DFT results

According to r2SCAN, Y8C2BiPb3 (space group Amm2) (-0.8% biaxial strain in the (001) plane) has a cell length a of 6.768 Å, a lattice parameter b of 6.768 Å, a cell parameter along the c axis of 16.05 Å, a crystal density of 7.074 g cm⁻³, a mean distance to the closest neighbouring atom of 2.661 Å and a minimum distance from Bi to its nearest neighbors of 3.212 Å. At the r2SCAN level, tetragonal EuAgGa3 (space group #107) (remark: not the ground state) shows a V/N of 20.5 Å3/atom. According to HSE06+D3, monoclinic ordered GaTe0.25Se0.75 (space group #8) has a V/N of 26.9 Å3/atom. According to r2SCAN, trigonal NaCaScF6 (space group #143) (remark: doubtful) has an electron effective mass m* of 5.27 m_e. According to r2SCAN, Ba2In2O5 (space group Ima2) has an E_f of -2.35 eV atom⁻¹. At the PBEsol level, monoclinic ordered GaSe0.5S0.5 (space group #10) (+1% strain applied along the [010] axis) shows a cell length a of 4.489 Å, a lattice parameter b of 3.795 Å, a cell parameter along the c axis of 9.918 Å, a crystal density of 4.925 g cm⁻³, a mean distance to the closest neighbouring atom of 2.395 Å and a minimum distance from Ga to its nearest neighbors of 2.366 Å. At the optB88-vdW level, Ir5CuAl4 (space group P4/mmm) (-1.5% biaxial strain in the (001) plane) shows an electronic density of states near the Fermi level (within about 0.2 eV) of 0.264 states/eV per atom. At the SOGGA level, trigonal Cd5ZnS2Te4 (space group #156) shows a V/N of 29.5 Å3/atom. According to WC, tetragonal LiHg2GaSe4 (space group #82) (remark: without LO-TO splitting) has a highest Γ-point phonon frequency of 381 1/cm. At the OFR2 level, Zr3Ti3C2N4 (space group Pmm2) shows a calculated band gap E_g of 0.00 eV. According to r2SCAN, cubic Sr2ScCuO6 (space group #225) (fixed Sr2ScAuO6 cell) has a mean distance to the closest neighbouring atom of 2.128 Å and a mean distance between the copper site and the 6 closest atoms of 1.927 Å. According to MACE-MPA-0 (machine-learned potential), tetragonal Hf2MoCo6Al3 (space group #123) (+3.6% equibiaxial strain in (001)) has a V/N of 13.5 Å3/atom. At the r2SCAN level, trigonal Pt3Ni4Ge4 (space group #156) shows a V/N of 14.2 Å3/atom. At the HSE03 level, trigonal ZrSnPtSe6 (space group #156) shows a calculated lowest direct band-gap energy E_dir of 1.294 eV. According to PBEsol, triclinic Cd2SnPbP3As (space group #1) (fixed Cd2SnPbP3Sb cell) has a calculated band gap E_g of 0.00 eV. According to PBEsol, triclinic Cu3As2O8 (space group #2) (-2.25% strain applied along the [100] axis) (remark: not the ground state) has an electronic density of states near the Fermi level (within about 0.4 eV) of 0.273 states/eV per atom, a spin polarization near E_F of 11.83 %, a largest atomic spin magnetic moment of 0.521 μ_B, a strain energy of 1.445 meV atom⁻¹ and a uniaxial stress (+ tensile, − compressive) of -1.633 GPa. According to PBEsol, orthorhombic NiGe3S4 (space group #47) has a V/N of 16.9 Å3/atom. According to r2SCAN, trigonal UBi2O6 (space group #164) (+1% equibiaxial strain in (0001)) has a V/N of 14.0 Å3/atom. According to GAM, HfNi6Ge6 (space group P6/mmm) (+1.5% biaxial strain in the (0001) plane) has an electronic density of states near the Fermi level (within about 0.4 eV) of 0.580 states/eV per atom, a strain energy of 5.792 meV atom⁻¹ and an average in-plane stress (tensile positive) of 4.887 GPa. At the PBEsol level, cubic MnAu2Sn (space group #225) (-1.5% strain applied along the [111] axis) shows an element-resolved orbital moment for the most magnetic element of -0.007 μ_B, a strain energy of 1.222 meV atom⁻¹ and a uniaxial stress (+ tensile, − compressive) of -1.504 GPa. According to HSE06, triclinic C14H18Br2At2N2 (space group #2) has a calculated lowest direct band-gap energy E_dir of 3.550 eV. According to HSE06, orthorhombic Ru2PtAl3 (space group #65) has a calculated band gap E_g of 0.00 eV. At the HSE06 level, monoclinic Mg2CrTaN4 (space group #10) shows an E_f of -1.13 eV atom⁻¹. At the r2SCAN level, monoclinic Ga4AlN3As2 (space group #8) shows an E_f of -0.46 eV atom⁻¹.